DFT results

hybrid DFT (HSE06) gives CaMg$_3$Te$_4$ (R-3m, No. 166) a computed minimum direct energy gap of 2.25 eV and a computed band gap including spin-orbit coupling of 1.23 eV.

HSE06+D3 predicts that C$_{18}$H$_{16}$N$_4$S$_2$ (P2$_1$/c, No. 14) has a computed minimum direct energy gap of 1.57 eV, a calculated density of 1.43 g/cm^3 and an energy relative to competing phases of 326 meV/atom.